## alpha-Co, Pt at a substitutional site ($\mathrm{Pt_{Co}}$)
RPBE results
on-site magnetic moment of the solute: 0.3 μ_B
difference in total spin moment between the defective and perfect supercells, M(defect) − M(perfect): -1.1 μ_B